Computed values

crystal  space group  system  method  remark  result
molybdenum  Im-3m  free-standing 3.94 nm thick (100) film, 25-layer slab at 300 K, current in the [001] direction, from site projections within atomic spheres  r2SCAN  -  percentage of ballistic conductance due to states more than 75% localized within 5 Å of the surface 18 %
hydroxylated rutile SnO2(110), with 4.7 terminal OH and 4.7 bridging OH per nm²  -  inhibitor layer of (dimethylamino)trimethylsilane (bound by SiMe3(NMe2) + H* → SiC3H9* + C2H7N), grafting density 0.8 molecules/nm², 1.29 nm² simulation cell  r2SCAN+rVV10  this layer may not form  mean interatomic distance of the Si-O bonds to the surface 1.66 Å; mean Bader charge of the largest adsorbed fragment of a molecule 0.86 e; dipole moment change per cell with respect to the uninhibited surface (positive end outward = positive) 0.07 e Å
gaseous (hexafluoroacetylacetonato)(vinyltrimethylsilane)copper (Cu(hfac)(vtms))  -  C atom (bonded to H and 2 C), gas phase, single molecule  PBEsol ΔSCF on r2SCAN+rVV10 geometries  its lab check passed, but lacked some of these elements  C 1s binding energy (referenced to the vacuum level, calibrated to one measured line) 290.74 eV; C 1s XPS peak shift in binding energy, referenced to C with 4 bonded H neighbours in CH<sub>4</sub> vapour -0.10 eV
oxidative addition RhCl(CO)(g) + NH<sub>3</sub>(g) → RhH(NH<sub>2</sub>)Cl(CO)(g)  -  -  r2SCAN-D4//ωB97X-D3(BJ)  the same calculation in ωB97M-V missed its lab check on activation energies  enthalpic barrier at 298 K from infinitely separated reactants along the singlet reaction path -11.4 kJ mol⁻¹
bixbyite yttrium(III) oxide  -  Mo interstitial (Mo<sub>i</sub>), dopant-favourable growth limit, μ_Mo − μ_Mo(elemental) = 0 eV  r2SCAN with HSE06 band edges  a lower state may be missing; not checked against measurements  E<sub>f</sub>(q = +2, E<sub>F</sub> = E<sub>VBM</sub>) -2.12 eV; E<sub>f</sub>(q = +1, E<sub>F</sub> = E<sub>VBM</sub>) 1.03 eV; E<sub>f</sub>(q = 0, E<sub>F</sub> = E<sub>VBM</sub>) 5.20 eV
Ru(0001) (clean surface)  -  Hf atom (bonded to 4 N, and to Ru of the surface) of intact adsorbed Hf(NMe2)4, adsorbed at an areal density of 0.99/nm²  PBEsol ΔSCF on r2SCAN+rVV10 geometries  not checked against measurements; less sure for a transition metal in a compound  core-level Hf 4f7/2 binding-energy shift (relative to Hf bonded to 4 N in gaseous Hf(NMe2)4, after adding the adsorbate-free surface's work function) 0.11 eV
a rearranged form of amorphous SiO2 with free OH, after adsorbing 4.1 HF per nm²  -  1.45 nm² cell  r2SCAN+rVV10  a rebuilt layer, which a real surface needn't reach; from a provisional projection; one patch of a glass that a learned potential made  ⟨ICOHP⟩ of H–O bonds, added H bound to 1 O -9.30 eV; mean ICOBI per H–O bond, added H with 1 O neighbors 0.76
Fe(CO)5 adsorbed on bare Cu(111)  -  coverage 1.14 per nm², intact  r2SCAN+rVV10  at best metastable, as a reacted form is lower in r2SCAN+rVV10  surface deformation energy 0.00 eV; adsorbate strain energy (distortion/interaction analysis) 0.15 eV; interaction energy of the deformed adsorbate and surface -0.69 eV; change in nonlocal dispersion energy on adsorption -0.50 eV
CaHfO<sub>3</sub> crystallized in a perovskite lattice  -  P21/c phase, (111) film, biaxial strain of -2%  r2SCAN+rVV10  not checked against measurements  O contribution to the valence band maximum 0.94; Hf contribution to the valence band maximum 0.05; normalized projection of the CBM onto Hf atoms 0.83; normalized projection of the CBM onto Ca atoms 0.10; normalized projection of the CBM onto O atoms 0.08
polar orthorhombic (Pca21) ZrO2 with Nd on 12.5% of the cation sites and compensating vacancies on 3.12% of the O sites  -  stress-free, one quasi-random Zr28Nd4O62 cell  r2SCAN  not checked against measurements; the polar phase is strongly distorted  B<sub>VRH</sub> 187 GPa; shear modulus (Voigt–Reuss–Hill average) 82 GPa
copper dialuminide  I4/mcm  Co on the Cu site (CoCu)  r2SCAN  -  point-defect relaxation volume from a 192-site supercell calculation -3.6 Å3; distance from the point-defect atom to the closest copper atom 2.43 Å; Bader charge on the Co point-defect atom -3.43 e
indium gallium zinc oxide  P2/m  Zn-on-Ga antisite (ZnGa), Ga and Zn ordered in rows, charge 0, spin 1/2, about Cs symmetry, nucleus: O with 1 Ga at 1.94 Å and 3 In at 2.21 to 2.25 Å, 2.73 Å from the atom with the most spin  r2SCAN on HSE06 geometries  -  ¹⁷O C<sub>Q</sub> -1.39 MHz; Voronoi spin population of the atom 0.021 electrons
tetragonal (P42/nmc) Hf0.5Zr0.5O2 with Yb on 18.8% of the cation sites and compensating vacancies on 4.69% of the O sites  -  stress-free, one quasi-random Hf13Zr13Yb6O61 cell  r2SCAN+rVV10  nearer to cubic than to tetragonal  mass density 8.552 g/cm^3; effective infrared-active mode frequency 242 1/cm
the gas-phase reaction Ti(CH3CH(CH3)O)4 → Ti(CH3CH(CH2)O)(CH3CH(CH3)O)2 + CH3CH(CH3)OH  -  -  PBE0-D3(BJ)  -  modulus of the imaginary harmonic frequency of the transition structure 872 1/cm; transition-state C–H bond length for the bond being broken 1.535 Å; transition-state Ti–O bond length for the bond being broken 2.048 Å; TS O···H distance (bond formation) 1.128 Å
Ni5 on S-deficient monolayer MoS<sub>2</sub> (freestanding, one S vacancy per 16 top S sites)  -  no reaction with the surface  PBEsol  the same calculation in r2SCAN+rVV10 missed its lab check; rests on an intact structure that is metastable against reacting with the surface  energy of the heaped or upright form less the flat-lying form 0.72 eV
gas-phase dissociation GeH3(tBu)⁺ → GeH2(tBu)⁺ + H  -  -  ωB97M-V//ωB97X-D3(BJ)  not checked against measurements  ΔE of dissociation at 0 K 1.84 eV
an extra Mo atom in hydrogenated amorphous silicon carbide (SiC:H) with 42% H  -  Fermi level at mid-gap  r2SCAN+rVV10 on r2SCAN geometries  not checked against measurements; the glass is a bond-switching model; no lower charge was tried  minimum-energy charge state q 0.00 e
CH<sub>3</sub>CO_ads → CH<sub>2</sub>CO_ads + H_ads on silicon-terminated CoSi<sub>2</sub>(111)  -  -  r2SCAN+rVV10//rev-vdW-DF2  the same calculation in rev-vdW-DF2 missed its lab check  reaction barrier measured from the adsorbed reactant 1.38 eV
wurtzite-structure Al<sub>0.75</sub>Sc<sub>0.25</sub>N containing 4.17 at.% calcium and 4.17 at.% hafnium relative to total cations  -  fully relaxed, single Al<sub>32</sub>Sc<sub>12</sub>Hf<sub>2</sub>Ca<sub>2</sub>N<sub>48</sub> SQS  LDA  the same calculation in r2SCAN+rVV10 missed its lab check  ε<sub>xx</sub>^∞ (x ⊥ c) 5.36; extraordinary component of the high-frequency dielectric tensor, E ∥ c 5.64
CH4 adsorbed on Al-terminated Al3Ti(110)  -  -  r2SCAN+rVV10//rev-vdW-DF2  the same calculation in rev-vdW-DF2 missed its lab check on binding energies  adsorption free energy in the harmonic approximation at 200 °C and 10 Pa 0.68 eV; adsorption free energy in the harmonic approximation at 300 °C and 10 Pa 0.83 eV; adsorption free energy in the harmonic approximation at 400 °C and 10 Pa 0.98 eV
CH adsorbed on the Rh(111) surface precovered with 15.9 × 10^14 Zn atoms/cm²  -  surface cell area 1.01 nm²  rev-vdW-DF2  -  net Bader charge of the adsorbate -0.80 e; work function change upon adsorption, ΔΦ 0.02 eV; highest adsorbate normal-mode frequency (harmonic approximation) 3042 1/cm
amorphous AlF<sub>3</sub> (a-AlF<sub>3</sub>)  -  reaction Al* + 3 F* + 3 SiCl4(g) → Al vacancy + AlCl3(g) + 3 SiFCl3(g) at a top Al atom (originally bonded to 5 F), 1.39 nm² surface cell  RPBE//r2SCAN+rVV10  r2SCAN+rVV10 missed its lab check on which materials etch; one site of one small amorphous model  ΔE<sub>rxn</sub> per atom removed (overall reaction) 1.66 eV
(010) surface of NiSi (indexed in Pnma with b as the shortest axis), initially clean, following adsorption of 7.1 bromine atoms per nm²  -  removal of one surface atom as NiBr2(g), 1.13 nm² surface cell  RPBE//r2SCAN+rVV10  not checked against measurements; a rebuilt layer, which a real surface needn't reach; an upper bound; the starting surface has a lower form  ΔE<sub>rem</sub> (minimum over sites found, any ligands supplied by the surface) 2.44 eV
a-HfO<sub>2</sub> with an OH site density of 6.7 sites/nm²  -  HfI4 adsorbed on a full inhibitor layer of (dimethylamino)trimethylsilane (bound by SiMe3(NMe2) + H* → SiC3H9* + C2H7N; 2.5 per nm²), 1.19 nm² supercell  rev-vdW-DF2//r2SCAN+rVV10  not checked against measurements; one patch of a glass that a learned potential made  molecular adsorption energy, E(surface + molecule) − E(surface) − E(molecule) -0.54 eV